Simulation summary

CrGaSe3 in P21/m, atomically thin sheet, 2-layer stack
functional: DFT (LDA)
E_vac − E_CBM: 5.0 eV

AlBa2PSi in P21/m, (010) slab, slab thickness = 13.0 Å
functional: DFT-PBEsol
E_vac − E_CBM: 2.7 eV

GeSSeSn in Pmmn, (100) slab, slab thickness = 8.0 Å
functional: DFT-PBEsol
E_vac − E_CBM: 3.9 eV

silver selenate (Ag2SeO4) in Fddd, (001) slab, slab thickness = 6.3 Å
functional: DFT (r2SCAN)
E_vac − E_CBM: 5.3 eV

Cl2N2O4PdRb2 in Cmce, (100) slab, slab thickness = 7.6 Å
functional: DFT (r2SCAN)
E_vac − E_CBM: 3.2 eV

HgSSeZn in Pm, (010) slab, slab thickness = 18.1 Å
functional: DFT (LDA)
E_vac − E_CBM: 5.0 eV

Al4As3InSb2 in Cm, (010) slab, slab thickness = 4.2 Å
functional: DFT (r2SCAN)
E_vac − E_CBM: 3.6 eV

Mg2C in Fm-3m, (111) surface, 12.5 Å film
functional: DFT-PBEsol
E_vac − E_CBM: 2.3 eV